Computed values

r2SCAN+rVV10 gives the reaction Ru(EtCp)* + H2 → RuH* + EtCpH on β-Si3N4(0001) with 6.0 OH and 6.0 NH per nm², carrying the product of O-H* + Ru(EtCp)2 → O-Ru(EtCp)* + EtCpH (1.50 nm² cell) (remark: not checked against measurements; a structure isn't fully relaxed; the slab has a lower form) an E(separated products) − E(separated reactants) of 3.61 eV and an E_des of the gaseous product of 3.52 eV.

PBEsol ΔSCF on r2SCAN+rVV10 geometries predicts that a surface O atom (bonded to 3 Ti, and to Zr of the adsorbate; 0.1 Å above the adsorbate-free surface's top heavy atom) beside intact adsorbed ZrCl4 on TiN(111) covered by 2/3 ML O + 1/3 ML OH, both on the N sites that continue the bulk lattice (coverage 1.08 per nm²) (remark: its lab check passed, but had no case like this; an idealized termination) has a BE(O 1s) relative to the Fermi edge with single-line experimental calibration of 531.39 eV.

GGA-PBEsol predicts that interfacial B in the Mo(110)/SiO2(0001) coincidence interface (crystalline SiO2, α-quartz structure, O-terminated) (one solute atom per 1.19 nm², matched at 17:6 surface cells, rotated by 4.7°, SiO2 strained by -0.9% and -4.3%) (remark: the same calculation in r2SCAN missed its lab check; an idealized interface, with no sites tried inside the SiO2; the partner has distorted; the conductor would break within itself first; the fracture surfaces are metastable; the bare oxygen-rich face may have a lower form) has a Δ(2γ_int) per solute atom in the Rice-Wang model, solute on the Mo fracture surface (negative = embrittling) of -0.76 eV.

r2SCAN with a full core hole gives an O atom (neighbours Zn at 1.94 Å (which has 4 O), Zn at 1.98 Å (4 O), Zn at 1.99 Å (5 O), Zn at 2.15 Å (4 O); 3.55 Å from the defect) at an O vacancy (charge 0; the missing O was bonded to 4 Zn; nearest metals Zn at 1.5 Å, Zn at 1.9 Å, Zn at 2.2 Å, Zn at 2.3 Å and Zn at 3.3 Å) in amorphous oxide of In and Zn in the atomic ratio 1:3 (1 eV broadening, energy scale calibrated to ZnO's measured peak) (remark: not checked against measurements; a learned potential made the glass; includes a lasting rearrangement of the glass) a peak absorption cross section at the oxygen K edge (1st peak out of 3) of 1.15 Mb, a σ_abs at O K-edge peak 2 of 3 of 0.79 Mb and a σ_peak (O K-edge XAS, peak 3 of 3) of 0.40 Mb.

harmonic transition-state theory on r2SCAN+rVV10//rev-vdW-DF2 gives *CH3C(C)NCHC + *O → *CH2C(C)NCHC + *OH on Ni(111) (remark: the same calculation in rev-vdW-DF2 missed its lab check on barriers) a log10(k_f/s⁻¹) at 200 °C, per site at unit coverages of 0.7, a log10(k_f/s⁻¹) at 300 °C, per site at unit coverages of 2.6, a log10(k_f/s⁻¹) at 400 °C, per site at unit coverages of 4.0 and a 300 °C reverse rate constant per site at unit coverages, log10(k/s⁻¹) of 8.2.

PBE0-D3(BJ)/SMD//B3LYP-D4 predicts that aqueous-phase Ti–N bond scission by Cl⁻ in the model cluster Ti(OH)3-NHTi(OH)3 for the oxidised surface of titanium nitride (3 further explicit waters, etchant at 1 mol/L, a path on which the metal first binds the new group) (remark: this method missed its lab check; the change with temperature is unreliable; a lower path may exist; the metal has fewer neighbors than in many solids, so may react far more easily than its film; the metal may hold too few waters; ωB97M-V's barriers on metals are below measured ones; forms with a further bridge, which can be much lower, were left out) has a base-10 logarithm of the per-bond Eyring rate in s⁻¹ at 80 °C and an etchant concentration of 1 mol L⁻¹ of -2.4.

r2SCAN with a full core hole gives an O atom (neighbours Ga at 1.80 Å (which has 3 O), Ga at 1.86 Å (4 O), Zn at 2.01 Å (4 O); 2.18 Å from the defect) at an O vacancy (charge +2; the missing O was bonded to 1 In, 1 Ga and 1 Zn; nearest metals Zn at 1.9 Å, In at 2.2 Å, Ga at 2.5 Å, Ga at 3.2 Å and Ga at 3.3 Å) in a-InGaZnO4 (low density, 4.75 g/cc) (1 eV broadening, energy scale calibrated to ZnO's measured peak) (remark: such values missed their lab check; a learned potential made the glass) a X-ray absorption onset E_onset at the O K edge (0.25 Mb criterion) of 532.23 eV, a centre of gravity of the oxygen K-edge X-ray absorption spectrum over 528–548 eV of 538.54 eV, an energy position of peak 1 of 3 in the O K-edge X-ray absorption near-edge structure of 534.3 eV, an energy of the 2nd of 3 peaks in the O K-edge XANES of 537.8 eV and an energy of the 3rd of 3 peaks in the O K-edge XAS spectrum of 539.7 eV.

GGA-PBEsol gives wurtzite GaN with Sb on 4.17% of the cation sites (stress-free, one quasi-random Ga46Sb2N48 cell) (remark: not checked against measurements) an open-circuit longitudinal sound velocity along the c axis of 7.47 km s⁻¹.

r²SCAN gives rock-salt GaN co-doped with 4.17 at.% Zn and 4.17 at.% Si (cation basis) (stress-free, one quasi-random Ga44Zn2Si2N48 cell) (remark: not checked against measurements) a lattice parameter a of 4.212 Å.

DD-RSH-CAM gives B incorporated on the N sublattice in tritantalum pentanitride (Cmcm) (on the 4c site with 4 Ta neighbours at a mean 2.14 Å) a (5+/2+) charge transition level above the VBM of 1.80 eV, a (5+/2+) charge transition level below the CBM of 0.50 eV, a (2+/0) charge transition level above the VBM of 2.15 eV and a (2+/0) charge transition level below the CBM of 0.15 eV.

PBEsol ΔSCF on r2SCAN geometries gives B on Si's site next to interstitial C in 4H-SiC (P63mc) (4H polytype, charge +1, on the Si site with 4 C at 1.88 to 1.89 Å, atom: B with 3 C at 1.46 to 1.57 Å, part of the defect) (remark: such values missed their lab check, which had only other elements) a B 1s core-level shift with respect to B_Si in the -1 charge state of 0.57 eV.

RPBE//rev-vdW-DF2 gives the reaction Al(CH3CH(CH2)CH3)2(iPr-amd)* → Al(CH3CH(CH2)CH3)2* + iPr-amd* on Al/Ni-terminated NiAl(110) (iPr-amd: N,N'-diisopropylacetamidinate) (remark: a much lower path may exist; only an estimate, as no saddle converged; the reactant is unbound in this method, so this means little) an E_a from the adsorbed reactant of 2.62 eV.